First-principles data

ωB97M-V/C-PCM//B3LYP-D4 predicts that the aqueous cleavage of the Si-Si bond of Si(SiH3)F2-SiH3 (a cluster model of silicon) by HF2⁻ (no further explicit waters, etchant at 1 mol/L, associative path) (remark: this method missed its lab check; the change with temperature is unreliable; with so few waters the barrier may be far off) has a log10(k_Eyring/s⁻¹) per bond at 80 °C with 1 mol/L etchant of 3.8. LC-ωPBE-D3(BJ)/SMD//B3LYP-D4 predicts that the wet-etch reaction in which aqueous HF2⁻ breaks the Si-Si bond of silicon modeled as a Si(OH)3-SiH2SiH3 cluster (plus 3 explicit H2O, etchant conc. 1 M, proceeding associatively) (remark: this method missed its lab check; the change with temperature is unreliable) has a log10(k_Eyring/s⁻¹) per bond at 80 °C with 1 mol/L etchant of 1.4. PBE0-D3(BJ)/SMD//B3LYP-D4 predicts that aqueous-phase Sc–O bond scission by HF + H3O⁺ in the Sc2O3 model cluster Sc(OH)F(H2O)-OSc(OH)2(H2O) (3 additional explicit water molecules, 1 M preassociated etchant, incoming ligand binds to the metal first) (remark: this method missed its lab check; another path, with a much lower barrier, may be taken instead; the metal has fewer neighbors than in many solids, so may react far more easily than its film; the metal may hold too few waters; ωB97M-V's barriers on metals are below measured ones; forms with a further bridge, which can be much lower, were left out) has a per-bond log10 TST rate (rate in s⁻¹) for 1 M preassociated etchant at T = 25 °C of 4.9. ωB97M-V/C-PCM//B3LYP-D4 predicts that cleavage of the Sn-O bond of a Sn(CH3)(OH)2-OSn(OH)2CH3 model cluster (tin-oxo resist) by the anion H2PO4⁻ in water (microsolvated by 3 extra waters, 1 mol/L etchant, metal binds the entering ligand first) (remark: this method missed its lab check; the change with temperature is unreliable; rough, as its top isn't a saddle; the metal has fewer neighbors than in many solids, so may react far more easily than its film; the metal may hold too few waters; ωB97M-V's barriers on metals are below measured ones; forms with a further bridge, which can be much lower, were left out) has a log10(k_Eyring/s⁻¹) per bond at 80 °C with 1 mol/L etchant of 10.2 and a log10(k_Eyring/s⁻¹) per bond at 160 °C with 1 mol/L etchant of 10.7.